With ωB97X-D3(BJ), we obtain for the transition state of the gas-phase protolysis Al(CH3CH(CH3)O)(CH3)2 + HCOOH → Al(CH3CH(CH3)O)(HCOO)(CH3) + CH4 (along the singlet reaction coordinate) a Al-C distance (breaking bond) of 2.08 Å, a Al-C Mayer bond order (breaking bond) of 0.72, a H-O distance (breaking bond) of 1.16 Å, a H-O Mayer bond order (breaking bond) of 0.55, a Al-O distance (forming bond) of 1.90 Å and a Al-O Mayer bond order (forming bond) of 0.63. With ωB97X-D3(BJ), we obtain for the reactant complex of the gas-phase ligand exchange Al(CH3CH(CH3)O)(CH3)2 + AlH3 → AlH(CH3CH(CH3)O)(CH3) + AlH2(CH3) (2S+1 = 1) a Al-C distance (bond that the reaction breaks) of 1.95 Å, a Al-C Mayer bond order (bond that the reaction breaks) of 1.13, a Al-H distance (bond that the reaction breaks) of 1.73 Å, a Al-H Mayer bond order (bond that the reaction breaks) of 0.51, a Al-H distance (bond that the reaction forms) of 1.77 Å and a Al-H Mayer bond order (bond that the reaction forms) of 0.43. With ωB97X-D3(BJ), we obtain for the transition state of the gas-phase reaction Al(CH3CH(CH3)O)(CH3)2 + HOSiH2OSiH2OH → Al(OSiH2OSiH2OH)(CH3CH(CH3)O)(CH3) + CH4 (singlet path; second reactant: a molecular model of a pair of neighbouring silanols; surface modeled: silica) a Al-C distance (breaking bond) of 2.08 Å, a Al-C Mayer bond order (breaking bond) of 0.77, a H-O distance (breaking bond) of 1.17 Å, a H-O Mayer bond order (breaking bond) of 0.43, a Al-O distance (forming bond) of 1.86 Å and a Al-O Mayer bond order (forming bond) of 0.65. Calculations on the entrance-channel complex of the gas-phase Al(CH₃)₂Cl + SiH₂Cl₂ → Al(SiHCl₂)(CH₃)Cl + CH₄ silylation (2S+1 = 1) with ωB97X-D3(BJ) yield a Al-C distance (bond that the reaction breaks) of 1.94 Å, a Al-C Mayer bond order (bond that the reaction breaks) of 1.10, a H-Si distance (bond that the reaction breaks) of 1.47 Å, a H-Si Mayer bond order (bond that the reaction breaks) of 0.95, a Al-Si distance (bond that the reaction forms) of 3.54 Å and a Al-Si Mayer bond order (bond that the reaction forms) of 0.00. With ωB97X-D3(BJ), we obtain for gaseous AlMe2(StBu)⁺ (doublet, cation of: (tert-butanethiolato)dimethylaluminium) a Al-C distance (center to ligand) of 1.924 Å, a Al-S distance of 2.355 Å, a C-Al-C angle of 139 degrees and a C-Al-S angle of 110 degrees. Calculations on the activated complex through which Ti(CH₃)Cl₃ and AlH₃ exchange ligands in the gas phase to form TiHCl₃ and AlH₂(CH₃) (step 2 of 2 on the singlet surface) with ωB97X-D3(BJ) yield a Al-C distance (bond that the reaction forms) of 2.07 Å and a Al-C Mayer bond order (bond that the reaction forms) of 0.64. With PBE0-D3(BJ), we obtain for gaseous AlEt3(PMe3) a Al-C distance (centre to ligand) of 1.992 Å, a Al-P distance (centre to ligand) of 2.495 Å, an intrinsic atomic orbital charge on the central Al of 0.84 e and a Bader charge on the central Al of 2.29 e. Calculations on the transition state of the gas-phase ligand exchange MoH2Cp2 + AlCl3 → MoH2CpCl + AlCpCl2 (step 1 of 2 on the singlet surface) with ωB97X-D3(BJ) yield a Al-C distance (bond that the reaction forms) of 2.00 Å and a Al-C Mayer bond order (bond that the reaction forms) of 0.79.